DFT results

NdTh8 in I4/mmm, (301) surface
functional: DFT-r2SCAN
γ_surf: 1.04 J m⁻²

Rh2Ge3 in R-3c, (01-12) surface
functional: DFT-r2SCAN
γ_surf: 0.84 J m⁻²

strontium digermanide (SrGe2) in Pnma, (210) surface
functional: DFT-r2SCAN
γ_surf: 0.51 J m⁻²

ZrMnAl in Amm2, (011) surface
functional: DFT-r2SCAN
γ_surf: 1.87 J m⁻²

GaMn2V (110) in Fm-3m
functional: DFT-r2SCAN
γ_surf: 1.70 J m⁻²

Sr2NdRuO6 in Pc, (10-1) surface
functional: DFT-r2SCAN
remark: may be polar
γ_surf: 1.13 J m⁻²

AsS6Sb3 (013) in Pmc21
functional: r2SCAN+rVV10
γ_surf: 0.28 J m⁻²

AlAu2Zr (011) in Pmmn
functional: DFT-r2SCAN
γ_surf: 1.22 J m⁻²